Computed values

DFT-r2SCAN run on Li2BeSi (#194) finished: plasma energy in r2SCAN = 2.59 eV, resistivity at 300 K of a square wire 8 nm wide in r2SCAN = 53.6 μΩ cm, phonon-limited resistivity at 77 K by Ziman's formula in r2SCAN = 1.43 μΩ cm, rise of the phonon-limited resistivity with temperature at 300 K in r2SCAN = 0.49 % per K, Drude lifetime of the electrons at 300 K in r2SCAN = 27.9 fs, ratio of the highest to the lowest resistivity by direction = 3.86
DFT-r2SCAN run on CaAu2Si2 (I4/mmm) finished: plasma energy in r2SCAN = 5.70 eV, resistivity at 300 K of a square wire 8 nm wide in r2SCAN = 25.7 μΩ cm, phonon-limited resistivity at 77 K by Ziman's formula in r2SCAN = 2.41 μΩ cm, rise of the phonon-limited resistivity with temperature at 300 K in r2SCAN = 0.36 % per K, Drude lifetime of the electrons at 300 K in r2SCAN = 11.2 fs, ratio of the highest to the lowest resistivity by direction in r2SCAN = 1.55
DFT-r2SCAN run on ScMgRhPt (#129) finished: plasma energy in r2SCAN = 4.55 eV, phonon-limited resistivity at 77 K by Ziman's formula in r2SCAN = 1.41 μΩ cm, rise of the phonon-limited resistivity with temperature at 300 K in r2SCAN = 0.36 % per K, Drude lifetime of the electrons at 300 K = 29.3 fs, ratio of the highest to the lowest resistivity by direction in r2SCAN = 1.42, phonon-limited resistivity at 300 K along the best direction in r2SCAN = 6.46 μΩ cm
DFT-r2SCAN run on Nb2TcOs (#225) finished: plasma energy in r2SCAN = 5.68 eV, resistivity at 300 K of a square wire 8 nm wide in r2SCAN = 40.0 μΩ cm, phonon-limited resistivity at 77 K by Ziman's formula in r2SCAN = 4.03 μΩ cm, rise of the phonon-limited resistivity with temperature at 300 K in r2SCAN = 0.37 % per K, Drude lifetime of the electrons at 300 K in r2SCAN = 5.3 fs, ratio of the highest to the lowest resistivity by direction in r2SCAN = 1
DFT-r2SCAN run on Sc2OsPt (#225) finished: plasma energy in r2SCAN = 3.50 eV, phonon-limited resistivity at 77 K by Ziman's formula in r2SCAN = 0.72 μΩ cm, rise of the phonon-limited resistivity with temperature at 300 K in r2SCAN = 0.372 % per K, Drude lifetime of the electrons at 300 K in r2SCAN = 83.2 fs, ratio of the highest to the lowest resistivity by direction in r2SCAN = 1, phonon-limited resistivity at 300 K along the best direction in r2SCAN = 4.80 μΩ cm
DFT-r2SCAN run on ytterbium trialuminide (YbAl3) (#221) finished: plasma energy in r2SCAN = 4.15 eV, resistivity at 300 K of a square wire 8 nm wide in r2SCAN = 30.2 μΩ cm, phonon-limited resistivity at 77 K by Ziman's formula in r2SCAN = 1.26 μΩ cm, rise of the phonon-limited resistivity with temperature at 300 K in r2SCAN = 0.38 % per K, Drude lifetime of the electrons at 300 K = 29.0 fs, ratio of the highest to the lowest resistivity by direction in r2SCAN = 1
DFT-r2SCAN run on YAl2Ge2 (#164) finished: plasma energy in r2SCAN = 4.79 eV, resistivity at 300 K of a square wire 8 nm wide in r2SCAN = 23.0 μΩ cm, phonon-limited resistivity at 77 K by Ziman's formula = 2.94 μΩ cm, rise of the phonon-limited resistivity with temperature at 300 K in r2SCAN = 0.37 % per K, Drude lifetime of the electrons at 300 K in r2SCAN = 11.6 fs, ratio of the highest to the lowest resistivity by direction in r2SCAN = 9.37
DFT-r2SCAN run on indium bismuthide (InBi) (#129) finished: plasma energy in r2SCAN = 3.28 eV, resistivity at 300 K of a square wire 8 nm wide in r2SCAN = 65.8 μΩ cm, phonon-limited resistivity at 77 K by Ziman's formula in r2SCAN = 11.15 μΩ cm, rise of the phonon-limited resistivity with temperature at 300 K in r2SCAN = 0.34 % per K, Drude lifetime of the electrons at 300 K in r2SCAN = 9.5 fs, ratio of the highest to the lowest resistivity by direction = 1.85
DFT-r2SCAN run on Sc2TcAg (P4/mmm) finished: plasma energy in r2SCAN = 4.41 eV, phonon-limited resistivity at 77 K by Ziman's formula in r2SCAN = 2.59 μΩ cm, rise of the phonon-limited resistivity with temperature at 300 K in r2SCAN = 0.363 % per K, Drude lifetime of the electrons at 300 K in r2SCAN = 15.2 fs, ratio of the highest to the lowest resistivity by direction = 3.32, phonon-limited resistivity at 300 K along the best direction = 8.88 μΩ cm
DFT-r2SCAN run on rock-salt YSb (Fm-3m) finished: plasma energy in r2SCAN = 2.11 eV, resistivity at 300 K of a square wire 8 nm wide in r2SCAN = 94.3 μΩ cm, phonon-limited resistivity at 77 K by Ziman's formula in r2SCAN = 3.85 μΩ cm, rise of the phonon-limited resistivity with temperature at 300 K in r2SCAN = 0.36 % per K, Drude lifetime of the electrons at 300 K in r2SCAN = 45.4 fs, ratio of the highest to the lowest resistivity by direction in r2SCAN = 1
DFT-r2SCAN run on LaThBeSi3 (#20) finished: plasma energy in r2SCAN = 3.55 eV, resistivity at 300 K of a square wire 8 nm wide in r2SCAN = 45.8 μΩ cm, phonon-limited resistivity at 77 K by Ziman's formula in r2SCAN = 3.41 μΩ cm, rise of the phonon-limited resistivity with temperature at 300 K = 0.40 % per K, Drude lifetime of the electrons at 300 K in r2SCAN = 12.5 fs, ratio of the highest to the lowest resistivity by direction in r2SCAN = 1.58
DFT-r2SCAN run on AcGe3 (#194) finished: plasma energy in r2SCAN = 5.84 eV, resistivity at 300 K of a square wire 8 nm wide in r2SCAN = 18.6 μΩ cm, phonon-limited resistivity at 77 K by Ziman's formula in r2SCAN = 6.45 μΩ cm, rise of the phonon-limited resistivity with temperature at 300 K in r2SCAN = 0.346 % per K, Drude lifetime of the electrons at 300 K in r2SCAN = 4.4 fs, ratio of the highest to the lowest resistivity by direction = 4.60